DFT results

O interstitial in 3:2:1 (In:Ga:Zn) amorphous In-Ga-Zn oxide, site in which it sits as a peroxide ion with charge 0, the two O atoms having In neighbours at 2.11, 2.34, 2.56 Å and at 2.17, 2.26, 2.31 Å respectively
functional: hybrid DFT (HSE06)
remark: a learned potential made the glass; not checked against measurements, and a related check on crystals missed; a single hole may be bound too weakly; one site in one model; includes a lasting rearrangement of the glass
transition level below conduction band (0/-1): 0.72 eV